With r2SCAN meta-GGA, we obtain for a (123) slab of GdAu3O6 (space group I4_1/a) (remark: may be polar) a surface formation energy of 1.16 J/m^2. With r2SCAN meta-GGA, we obtain for a (107) slab of LiMg2Ga4 (space group I4/mmm) a surface formation energy of 0.58 J/m^2. With r2SCAN meta-GGA, we obtain for a (211) slab of YMgAu2 (space group Fm-3m) (remark: perhaps lowered by a distortion) a surface formation energy of 1.12 J/m^2. With r2SCAN meta-GGA, we obtain for a (110) slab of Y2IrAlH12 (space group I-42d) a surface formation energy of 0.52 J/m^2. Calculations on the (001) surface of GaSn2Br5 (space group I4/mcm) with r²SCAN+rVV10 yield a surface formation energy of 0.16 J/m^2. Calculations on a (112) slab of Mg3As2 (space group P4_2/nmc) with r²SCAN+rVV10 yield a surface formation energy of 0.77 J/m^2. Calculations on a (11-20) slab of Au3SbS3 (space group R3c) with r2SCAN meta-GGA yield a surface formation energy of 0.39 J/m^2. Calculations on a (100) slab of Ag2ZnSiTe4 (space group I-4) with r²SCAN+rVV10 (remark: perhaps lowered by a distortion) yield a surface formation energy of 0.48 J/m^2. With r²SCAN+rVV10, we obtain for a (131) slab of TiWO4 (space group Cmcm) a surface formation energy of 1.58 J/m^2. Calculations on a (210) slab of alpha-Zr5Si4 with r2SCAN meta-GGA yield a surface formation energy of 2.07 J/m^2. Calculations on the (001) surface of Ba2LaGaTe3Se2 (space group Ima2) with r2SCAN meta-GGA yield a surface formation energy of 0.41 J/m^2. With r²SCAN+rVV10, we obtain for the (111) surface of Sc2TcAl (space group Fm-3m) a surface formation energy of 1.96 J/m^2. With r²SCAN+rVV10, we obtain for the (100) surface of Ga3AlSb2As2 (space group P-4m2) a surface formation energy of 0.76 J/m^2. With r2SCAN meta-GGA, we obtain for a (0001) slab of Hf3Be2C4 (space group R-3m) a surface formation energy of 1.85 J/m^2. With r2SCAN meta-GGA, we obtain for the (10-11) surface of Ru3OsSi4 (space group R3) (remark: may be polar) a surface formation energy of 2.35 J/m^2. With r²SCAN+D4, we obtain for a (01-18) slab of SiI2 (space group R-3m) (remark: perhaps lowered by a distortion) a surface formation energy of 0.15 J/m^2. Calculations on the (01-12) surface of Ca2Mg2Cu6Zn9 (space group R-3m) with r2SCAN meta-GGA yield a surface formation energy of 1.07 J/m^2. With r2SCAN meta-GGA, we obtain for a (001) slab of Sr2Pb (space group Pnma) a surface formation energy of 0.55 J/m^2. Calculations on a (201) slab of (NO)(BF4) (space group Pnma) with r²SCAN+rVV10 yield a surface formation energy of 0.29 J/m^2. Calculations on a (10-14) slab of BaMg4SnBi2 (space group R-3m) with r2SCAN meta-GGA yield a surface formation energy of 0.41 J/m^2. Calculations on a (021) slab of Co3Ni2Pt3Cu (space group C2) with r2SCAN meta-GGA yield a surface formation energy of 2.14 J/m^2. With r²SCAN+rVV10, we obtain for a (211) slab of Rb2GeCl6 (space group Fm-3m) a surface formation energy of 0.26 J/m^2. With r2SCAN meta-GGA, we obtain for a (001) slab of V6IrSi (space group P-4m2) a surface formation energy of 2.72 J/m^2. With r2SCAN meta-GGA, we obtain for a (0001) slab of Sr2Pb3Si3O11 (space group P-6) a surface formation energy of 0.63 J/m^2.